[r2SCAN meta-GGA] rocksalt AlAs in Fm-3m: a-axis length = 5.258 Å
[PBE+D3(BJ)] trigonal TiSnSe4 in P3m1, bismuth substitutional on titanium (Bi_Ti), 1 of 4 replaced: a-axis length = 3.788 Å, unit-cell parameter c = 11.70 Å, mean dopant-site bond length (CN = 6) = 2.822 Å, volume change per atom = 2.973 %
[r2SCAN meta-GGA] triclinic Al5InGa2P6As2 in P1: a-axis length = 7.569 Å, b lattice parameter = 7.573 Å, unit-cell parameter c = 7.864 Å
[DFT (PBEsol)] Ga4Al4As7Sb in Pm: a-axis length = 7.023 Å, b lattice parameter = 4.053 Å, unit-cell parameter c = 13.41 Å